DFT results

[r2SCAN meta-GGA] Ge1 P4 Sn1 Zn2 in I-4: bulk modulus = 79 GPa